DFT results

Ag3O (P-31m, No. 162), cell and coordinates from the r²SCAN meta-GGA / LAK + Boltzmann transport with a constant mean free path (remark: not checked against measurements; it has a gap, or nearly one, in some functional, so may be no metal) / transverse orbital magnetoresistance Δρ/ρ at Bλ = 100 T nm (averaged over three axes) 2.0 % / transverse orbital magnetoresistance Δρ/ρ at Bλ = 1000 T nm (averaged over three axes) 140 % / orbital Δρ/ρ (B ∥ I, three-axis average, Bℓ = 100 T nm) 0.58 % / orbital Δρ/ρ (B ∥ I, three-axis average, Bℓ = 1000 T nm) 22 %
PbCdNa2 (F-43m, No. 216), cell and coordinates from the r²SCAN meta-GGA / HSE06 + Boltzmann transport with a constant mean free path (remark: not checked against measurements) / transverse orbital magnetoresistance Δρ/ρ at Bλ = 100 T nm (averaged over three axes) 4.4 % / transverse orbital magnetoresistance Δρ/ρ at Bλ = 1000 T nm (averaged over three axes) 170 % / orbital Δρ/ρ (B ∥ I, three-axis average, Bℓ = 100 T nm) 3.9 % / orbital Δρ/ρ (B ∥ I, three-axis average, Bℓ = 1000 T nm) 86 %
Ni7Ca3B2 (R-3m, No. 166), cell and coordinates from the r²SCAN meta-GGA / HSE06 + Boltzmann transport with a constant mean free path (remark: not checked against measurements) / transverse orbital magnetoresistance Δρ/ρ at Bλ = 100 T nm (averaged over three axes) 3.5 % / transverse orbital magnetoresistance Δρ/ρ at Bλ = 1000 T nm (averaged over three axes) 87 % / orbital Δρ/ρ (B ∥ I, three-axis average, Bℓ = 100 T nm) 2.3 % / orbital Δρ/ρ (B ∥ I, three-axis average, Bℓ = 1000 T nm) 36 %
SnNiSc (P-62m, No. 189), cell and coordinates from the r²SCAN meta-GGA / PBEsol + Boltzmann transport with a constant mean free path (remark: not checked against measurements) / transverse orbital magnetoresistance Δρ/ρ at Bλ = 100 T nm (averaged over three axes) 1.5 % / transverse orbital magnetoresistance Δρ/ρ at Bλ = 1000 T nm (averaged over three axes) 53 % / orbital Δρ/ρ (B ∥ I, three-axis average, Bℓ = 100 T nm) 0.61 % / orbital Δρ/ρ (B ∥ I, three-axis average, Bℓ = 1000 T nm) 21 %
Cu5K2Te5 (Cmcm, No. 63), r2SCAN-optimized geometry with lattice parameters a < b < c / PBEsol + Boltzmann transport with a constant mean free path (remark: not checked against measurements; without dispersion, so weakly bound layers or chains may lie too far apart) / transverse orbital magnetoresistance Δρ/ρ at Bλ = 100 T nm (averaged over three axes) 4.3 % / transverse orbital magnetoresistance Δρ/ρ at Bλ = 1000 T nm (averaged over three axes) 68 % / orbital Δρ/ρ (B ∥ I, three-axis average, Bℓ = 100 T nm) 3.3 % / orbital Δρ/ρ (B ∥ I, three-axis average, Bℓ = 1000 T nm) 17 %
PdScGe (P-62m, No. 189), cell and coordinates from the r²SCAN meta-GGA / r²SCAN + Boltzmann transport with a constant mean free path (remark: not checked against measurements) / transverse orbital magnetoresistance Δρ/ρ at Bλ = 100 T nm (averaged over three axes) 1.9 % / transverse orbital magnetoresistance Δρ/ρ at Bλ = 1000 T nm (averaged over three axes) 46 % / orbital Δρ/ρ (B ∥ I, three-axis average, Bℓ = 100 T nm) 1.1 % / orbital Δρ/ρ (B ∥ I, three-axis average, Bℓ = 1000 T nm) 20 %
L12-ordered Au3Cu, cell and coordinates from the r²SCAN meta-GGA / LAK + Boltzmann transport with a constant mean free path (remark: not checked against measurements) / transverse orbital magnetoresistance Δρ/ρ at Bλ = 100 T nm (averaged over three axes) 3.1 % / transverse orbital magnetoresistance Δρ/ρ at Bλ = 1000 T nm (averaged over three axes) 56 % / orbital Δρ/ρ (B ∥ I, three-axis average, Bℓ = 100 T nm) 0.86 % / orbital Δρ/ρ (B ∥ I, three-axis average, Bℓ = 1000 T nm) 15 %
Ag2Na (Fd-3m, No. 227), cell and coordinates from the r²SCAN meta-GGA / HSE06 + Boltzmann transport with a constant mean free path (remark: not checked against measurements) / transverse orbital magnetoresistance Δρ/ρ at Bλ = 100 T nm (averaged over three axes) 1.1 % / transverse orbital magnetoresistance Δρ/ρ at Bλ = 1000 T nm (averaged over three axes) 35 % / orbital Δρ/ρ (B ∥ I, three-axis average, Bℓ = 100 T nm) 0.41 % / orbital Δρ/ρ (B ∥ I, three-axis average, Bℓ = 1000 T nm) 22 %
Y3Ni6Ga2 (Im-3m), r2SCAN structure / r²SCAN with spin–orbit coupling + Boltzmann transport with a constant mean free path (remark: not checked against measurements) / transverse orbital magnetoresistance Δρ/ρ at Bλ = 100 T nm (averaged over three axes) 4.3 % / transverse orbital magnetoresistance Δρ/ρ at Bλ = 1000 T nm (averaged over three axes) 95 % / orbital Δρ/ρ (B ∥ I, three-axis average, Bℓ = 100 T nm) 2.2 % / orbital Δρ/ρ (B ∥ I, three-axis average, Bℓ = 1000 T nm) 29 %
half-Heusler MgCuBi (F-43m), r2SCAN structure / r²SCAN with spin–orbit coupling + Boltzmann transport with a constant mean free path (remark: not checked against measurements) / transverse orbital magnetoresistance Δρ/ρ at Bλ = 100 T nm (averaged over three axes) 1.1 % / transverse orbital magnetoresistance Δρ/ρ at Bλ = 1000 T nm (averaged over three axes) 44 % / orbital Δρ/ρ (B ∥ I, three-axis average, Bℓ = 100 T nm) 0.17 % / orbital Δρ/ρ (B ∥ I, three-axis average, Bℓ = 1000 T nm) 3.4 %
SrSnP (P4/nmm), r2SCAN structure / LAK + Boltzmann transport with a constant mean free path (remark: not checked against measurements; without dispersion, so weakly bound layers or chains may lie too far apart) / transverse orbital magnetoresistance Δρ/ρ at Bλ = 100 T nm (averaged over three axes) 0.60 % / transverse orbital magnetoresistance Δρ/ρ at Bλ = 1000 T nm (averaged over three axes) 18 % / orbital Δρ/ρ (B ∥ I, three-axis average, Bℓ = 100 T nm) 0.13 % / orbital Δρ/ρ (B ∥ I, three-axis average, Bℓ = 1000 T nm) 3.6 %
B2 AgMg (Pm-3m, No. 221), cell and coordinates from the r²SCAN meta-GGA / r²SCAN + Boltzmann transport with a constant mean free path (remark: not checked against measurements) / transverse orbital magnetoresistance Δρ/ρ at Bλ = 100 T nm (averaged over three axes) 0.44 % / transverse orbital magnetoresistance Δρ/ρ at Bλ = 1000 T nm (averaged over three axes) 16 % / orbital Δρ/ρ (B ∥ I, three-axis average, Bℓ = 100 T nm) 0.18 % / orbital Δρ/ρ (B ∥ I, three-axis average, Bℓ = 1000 T nm) 6.5 %